First-principles data

Task: estimate the HSE06 result for CoNiAu2Sn8 (space group I4/mmm) (remark: doubtful).
Answer: formation energy referenced to the P4/mmm phases of NiAuSn4 and CoAuSn4 -0.818 meV per atom